First-principles data

When CuPt-ordered Ga2AsSb (R3m) (at 1.5 GPa) is calculated with PBE, the volume is 26 Å³/atom.

We ran LDA on rhombohedral GaBP₂ (R3m) and found that its volume is 16 Å³/atom.

We ran PBE+D3(BJ) on hexagonal In₂SeS (P6̄m2) (-1.6% biaxial strain in the (0001) plane) and found that its volume is 27 Å³/atom.

We ran vdW-DF-cx on monoclinic WSSe (Cm) (+3% uniaxial strain along [010]) and found that its volume is 19 Å³/atom.

When hexagonal gold monochloride (P6₃mc) is calculated with PBE (remark: doubtful: it relaxed to a cell whose proportions differ from the given one's by over 8%), the volume is 24 Å³/atom.

We ran r2SCAN on orthorhombic MgZnCd₂O₄ (Cmc2₁) (-2.4% biaxial strain in the (010) plane) and found that its volume is 14 Å³/atom.

We ran LDA on trigonal PbCdI₄ (P3m1) (+2.4% biaxial strain in the (0001) plane) and found that its volume is 37 Å³/atom.

We ran PBE+D3 on Ba2HgZnO4 (P4/mmm) (+2% biaxial strain in the (001) plane) and found that its volume is 19 Å³/atom.